Formula & Case & Theory & Lowest Wiberg bond order from Pb to the ligand's carboxyl O & Highest Wiberg bond order from Pb to the ligand's carboxyl O \\
\hline
aqueous [Pb(C2O4)2]²⁻ & distorted pyramidal, with the ion at the apex, singlet, ligand bound by 4 carboxyl O; ligand, in any protonation state: oxalate & ωB97M-V/SMD//B3LYP-D4 with no outer waters & 0.26 & 0.33 \\